Compound	Symmetry	System	Functional	Result
Ni2In-type F2Sr	-	at a pressure of 3 GPa	HSE	theoretical band gap 8.41 eV
AlMgNbOs	F-43m, no. 216	-	HSE	theoretical band gap 0.81 eV
BaAuGa2	Cmcm	-	r2SCAN+SOC	volume 24.7 Å³/atom
TaCo2In	P4/mmm	-	GGA-PBEsol	volume 14.3 Å³/atom